First-principles data

Compound & Symmetry & System & Theory & Remark & Result \\
\hline
Hf3Cu4Si4 & C2/m, No. 12 & neutral H in an interstitial position (H_i), 33-atom cell, chemical potentials of the pure elements & DFT (LDA) & doubtful: it includes the strain energy of another functional's geometry & defect formation enthalpy ΔHf 0.11 eV \\
Sc3HfCo4 & Pmmm, No. 47 & neutral Sc antisite on the Hf site (Sc_Hf), supercell of 32 atoms & WC & - & near-Fermi-level density of states (DOS, window half-width ≈ 0.4 eV) 0.574 states/eV per atom; spin polarization P close to the Fermi level 16.24 %; total magnetic moment per cell 4.654 Bohr magnetons; maximum local spin moment 0.494 Bohr magnetons \\